Calculated properties

Ti$_3$Ru$_2$Cu (#123)
functional: DFT (PBEsol)
heat of formation: -0.51 eV per atom

Cd4ZnHgSe5Te (Cm), +1.5% uniaxial strain along [001]
functional: hybrid DFT (HSE06)
calculated band gap: 0.92 eV

Sc$_3$In$_3$HfSe$_8$ (#166)
functional: MACE-MPA-0 (machine-learned potential)
modulus of rigidity (Hill average): 23.50 GPa
polycrystalline Young's modulus (Hill): 57.07 GPa
elastic constant C$_{11}$: 74.33 GPa
elastic constant C$_{12}$: 13.70 GPa
elastic constant C$_{13}$: 15.02 GPa
elastic constant C$_{33}$: 64.04 GPa

CoPd$_4$Ga$_5$ (#123)
functional: MS-B86bl
electronic density of states near the Fermi level (within about 0.2 eV): 0.393 states/eV per atom
DOS spin polarization near E$_F$: -4.47 %
maximum atom-resolved spin moment: 0.914 Bohr magnetons

C$_{10}$H$_{16}$N$_2$S$_2$ (#2), at 1 gigapascals
functional: BEEF-vdW
calculated band gap: 2.53 eV

Cs$_2$PdTe$_2$ (#71)
functional: SevenNet-l3i5+D3(BJ) (machine-learned potential)
lowest ω$_{opt}$(Γ) (< 0 if imaginary): 36.05 cm-1

YNiCu (Pmma), -1% biaxial strain in the (100) plane
functional: hybrid DFT (HSE06)
cell volume per atom: 17.7 Å³ per atom

V$_5$Mo$_2$ (#139)
functional: PET-OMat-S (machine-learned potential)
heat of formation: -0.05 eV per atom

Pt2Au3 (R-3m), at 4 GPa
functional: PET-MAD-S 1.6 (machine-learned potential)
cell volume per atom: 16.2 Å³ per atom

Sn$_4$PbSi$_3$ (#38)
functional: TPSS
calculated band gap: 0.00 eV

Li2MnSiSe4 (I-42m), +0.75% biaxial strain in the (001) plane
functional: DFT (r2SCAN)
net spin moment: 0.62 μB per atom

Pd$_5$Ag$_2$Se (#107)
functional: hybrid DFT (HSE06)
remark: without LO-TO splitting
highest optical phonon frequency at Γ: 241 cm-1

ZrTaSn$_2$Te$_8$ (#10)
functional: HSE06+D3(BJ)
remark: doubtful: it includes the strain energy of another functional's geometry
heat of formation: -0.37 eV per atom

MnFe2PtPd2 (C2/m)
functional: PET-OMat-S (machine-learned potential)
heat of formation: -0.17 eV per atom

Ti3WCN2 (Imm2)
functional: PET-OMAD-S (machine-learned potential)
remark: without LO-TO splitting
highest optical phonon frequency at Γ: 687 cm-1

Pt$_3$In$_2$ (#194), [0001], [11$\bar{2}$0] shear strain component = +5.4%
functional: DFT (r2SCAN)
electronic density of states near the Fermi level (within about 0.4 eV): 0.216 states/eV per atom
energy difference ΔE with respect to the unstrained lattice: 7.384 meV per atom
shearing stress (τ): 2.295 GPa

Mn2CoSi (F-43m)
functional: DFT (LDA)
remark: doubtful: it includes the strain energy of another functional's geometry
heat of formation: -0.16 eV per atom

C$_{20}$H$_{13}$Br$_2$N (#2)
functional: PET-OMat-S+D3(BJ) (machine-learned potential)
lowest ω$_{opt}$(Γ) (< 0 if imaginary): 24.76 cm-1

MnPt5Zn4 (P4/mmm)
functional: DFT (LDA)
electronic density of states near the Fermi level (within about 0.2 eV): 0.308 states/eV per atom
DOS spin polarization near E$_F$: -8.53 %
maximum atom-resolved spin moment: 3.623 Bohr magnetons

HgSnSeTe (#186), at 4.5 gigapascals
functional: r²SCAN+rVV10
volume change: -12.99 %

W$_2$Ru$_4$IrPt (#5), C2-type ordering
functional: hybrid DFT (HSE06)
calculated band gap: 0.00 eV

RbCd$_4$P$_2$As (#166)
functional: mBEEF
cell volume per atom: 26.3 Å³ per atom

Ni$_2$Au$_2$In$_3$Sn (#25)
functional: DFT (PBEsol)
heat of formation: -0.17 eV per atom

NiPtTe$_{10}$ (#12), (001) plane strained biaxially by +2%, remaining dimensions unchanged
functional: DFT (r2SCAN)
electronic density of states near the Fermi level (within about 0.4 eV): 0.401 states/eV per atom
energy difference ΔE with respect to the unstrained lattice: 7.461 meV per atom
average in-plane stress (tensile positive): 1.891 GPa